mBEEF run on Hf3Pt4Si4 (C2/m, #12), substitutional Ga impurity at the Si site (next to 3 Hf and 6 Pt), site fraction 1/12 finished: density of states within about 0.4 eV of the Fermi level = 0.300 states/eV per atom
DFT (r2SCAN) run on KZn2BO3Br2 (R32, #155), substitutional S impurity at the O site, site fraction 1/12 finished: substitution energy = 2.88 eV
WC run on TaCu2Al (P4/mmm, #123) finished: calculated band gap = 0.00 eV
DFT (PBEsol) run on Ca3Mg2Ag(110) surface (P4/mmm, #123), 7.9 Å thick film finished: work function = 2.98 eV
r2SCAN+D3(BJ) run on CaMgF4 (C2/c), neutral Ca vacancy, 24-atom cell, from the pure elements (remark: doubtful: it includes the strain energy of another functional's geometry) finished: defect formation energy = 14.83 eV
BEEF-vdW run on beta-HgS (F-43m, #216), substitutional Si impurity at the Hg site, site fraction 1/27 finished: calculated gap between filled and empty levels = 0.000 eV
PET-OMat-S (machine-learned potential) run on CaPdAs2 (P21/m, #11), neutral He at an interstitial site, vs. pure elements, 32 atoms/cell finished: defect formation energy = 0.77 eV
DFT (LDA) run on Cr7Ge (Im-3m, #229), well-separated dopants (remark: doubtful: it includes the strain energy of another functional's geometry) finished: interaction energy of the pair (negative for attraction) = 1.111 eV
DFT (PBEsol) run on Hf5In(110) surface (P4/mmm, #123), 8.8 Å thick film finished: calculated band gap = 0.00 eV
DFT (r2SCAN) run on La4PdPt3P2As2O4 (Fmm2) finished: density of states within about 0.4 eV of the Fermi level = 0.360 states/eV per atom
HSE06+D3 run on CdBr2 (R-3m, #166), sheet, 1 monolayer (remark: doubtful) finished: hole mass (harmonic mean over directions) = 0.980 m_e
DFT (PBEsol) run on Sc4RhPt2Zn (R-3m), (10-10) surface, 6.6 Å film finished: density of states within about 0.2 eV of the Fermi level = 0.772 states/eV per atom